DFT results

DFT-r2SCAN run on low-density amorphous InGaZnO4 (4.75 g/cm³), Zn atom (bonded to 4 O; 3.26 Å from the defect) at an O vacancy (charge 0; the missing O was bonded to 2 In, 1 Ga and 1 Zn; nearest metals Ga at 2.0 Å, Zn at 2.5 Å, In at 2.6 Å, In at 2.9 Å and Zn at 3.3 Å) (remark: not checked against measurements; a learned potential made the glass; with the core hole its sign may differ) finished: initial-state chemical shift of the Zn 1s binding energy from its mean in the defect-free film = 0.37 eV, Zn 1s binding energy shift without final-state effects, relative to the same atom in the absence of the defect = 0.00 eV
DFT-HSE06 run on monoclinic HfO2 in No. 14, S_O, charge +3, spin 1/2, on the O site with 3 Hf at a mean 2.08 Å, about C1 symmetry, nucleus: S with 2 O at 1.70 to 1.98 Å and 3 Hf at 2.49 to 2.84 Å, part of the defect and with the most spin (remark: this charge is never the stable one; the isotropic part lacks core polarization) finished: ³³S Fermi contact hyperfine coupling = 225 MHz, dipolar part T of the ³³S hyperfine tensor (A∥ = A_iso + 2T) = 52.1 MHz
transition-state theory on HSE06-D3(BJ)//r2SCAN+rVV10 run on methylated a-SiO2 (SiOCH model) with 2.8 Si-CH3 and 1.4 OH per nm², reaction O-H* + SiH3(NSi2H6) → O-SiH3* + disilazane, 1.45 nm² slab cell, gas phase at 10 Pa (remark: r2SCAN+rVV10 missed its lab check on sticking probabilities; one patch of a glass that a learned potential made; the slab may have a lower form) finished: log10 of the net turnover frequency in s⁻¹ at 150 °C, neglecting competing reactions = -5.2, log10 of the net turnover frequency in s⁻¹ at 250 °C, neglecting competing reactions = -4.4, log10 of the net turnover frequency in s⁻¹ at 350 °C, neglecting competing reactions = -3.9, log10 of the net turnover frequency in s⁻¹ at 450 °C, neglecting competing reactions = -3.5
PBE0-D3(BJ) run on gaseous Co(iPr-dad)2, iPr-dad: 1,4-diisopropyl-1,4-diazabutadiene finished: energy of the broken-symmetry quartet relative to the broken-symmetry doublet = 25.6 kJ/mol
transition-state theory on ωB97M(2)//PBE0-D3(BJ) run on the gas-phase reaction In(nPr)Cl2 → InHCl2 + propene (remark: not checked against measurements) finished: log10[k∞(200 °C)/s⁻¹] = -8.6, log10[k∞(300 °C)/s⁻¹] = -4.8, log10[k∞(400 °C)/s⁻¹] = -2.1
r2SCAN with HSE06 band edges run on zinc-blende GaP in F-43m, Ge on P's site, with the pure elements as reservoirs (remark: not checked against measurements) finished: defect formation enthalpy with the Fermi energy at midgap = 1.36 eV, ground-state defect charge for EF − EV = Eg/2 = -1 e
DFT-r2SCAN run on non-crystalline In–Ga–Zn oxide with [In]:[Ga]:[Zn] = 1:3:2, Ga atom (neighbours O at 1.80, 1.84, 1.86 and 1.89 Å; nearest metal Ga at 2.84 Å), quenched sample no. 3, free of defects (remark: not checked against measurements; a learned potential made the glass) finished: initial-state chemical shift of the Ga 1s binding energy from its mean in the defect-free film = 0.11 eV
r2SCAN+rVV10 with HSE06 band edges run on 2H-MoS2 in P63/mmc, Sn on S's site finished: ZPL energy for electron capture by the 0 charge state = 0.79 eV, relaxation energy E_rel (electron capture, initial charge 0) = 0.13 eV, average phonon energy for electron capture in charge state 0 = 24 meV, lower limit of the Huang-Rhys parameter for electron capture at q = 0 = 5.5, classical barrier for nonradiative electron capture in the 0 charge state = 0.80 eV, spectral width of the emission at room temperature (e⁻ capture, initial q = 0) = 0.20 eV
r2SCAN+rVV10 run on bare W(110) surface, reaction Hf(NMe2)4 → C8H23HfN4* + H* (by C-H scission; Hf(NMe2)4 = tetrakis(dimethylamido)hafnium) at a full inhibitor layer of hexamethyldisilazane (bound by SiMe3(NHSiMe3) → Si2C6H18N* + ½ H2; 2.0 per nm²), less one molecule per cell,, 1.48 nm² supercell (remark: other bonds change too) finished: QTAIM charge of the reacting W atom at the transition state = 0.16 e, QTAIM charge of the reacting C atom at the transition state = 0.12 e, QTAIM charge of the reacting H atom at the transition state = -0.18 e
transition-state theory on rev-vdW-DF2//r2SCAN+rVV10 run on Si(100)-(2×1):OH,H (1 OH + 1 H per dimer, all OH on one side of the row), reaction O-H* + SiH3(NiPr2) → O-SiH3* + HNiPr2 (first ligand exchange), 1.18 nm² supercell (remark: r2SCAN+rVV10 missed its lab check on barriers) finished: decadic logarithm of the unimolecular rate constant (s⁻¹) for reaction of the adsorbed complex at 100 °C = 7.4, decadic logarithm of the unimolecular rate constant (s⁻¹) for reaction of the adsorbed complex at 200 °C = 8.4, decadic logarithm of the unimolecular rate constant (s⁻¹) for reaction of the adsorbed complex at 300 °C = 9.0, decadic logarithm of the unimolecular rate constant (s⁻¹) for reaction of the adsorbed complex at 400 °C = 9.5
CCSD(T)//ωB97X-D3(BJ) run on gaseous Mo(CO)2, name: dicarbonylmolybdenum (remark: not checked against measurements) finished: negative-ion vertical detachment energy = 1.60 eV
optB86b-vdW run on 4-layer stack of BN in Ab Bc Cb Ba stacking, stacking notation starts at the bottom, capitals mark anions (remark: not checked against measurements) finished: fixed lattice constant (a = a_monolayer) = 2.510 angstrom, interlayer E_bind (per interface) = 25.27 meV/Å², dipole potential step (upper vacuum relative to lower vacuum) = 286.9 mV, vertical electric polarisation P_2D (upwards taken as positive) = 2.540 pC/m